Simulation summary

Within ωB97M-V//r²SCAN+rVV10, TaCl5 adsorbed on α-cristobalite SiO2(101) with 4.9 single silanols per nm² (coverage 0.61 per nm², intact) (remark: the same calculation in r2SCAN+rVV10 missed its lab check) is found to have an adsorption energy, defined as E(adsorbate/surface) − E(surface) − E(free adsorbate) of -1.21 eV.

Within rev-vdW-DF2//r²SCAN+rVV10, the H2O2/Si(100) adsorption system, bare p(2×2) substrate with buckled dimers (coverage 0.85 per nm², intact) (remark: the same calculation in r2SCAN+rVV10 missed its lab check; at best metastable, as a reacted form is lower in r2SCAN+rVV10) is found to have an adsorption energy, defined as E(adsorbate/surface) − E(surface) − E(free adsorbate) of -0.92 eV.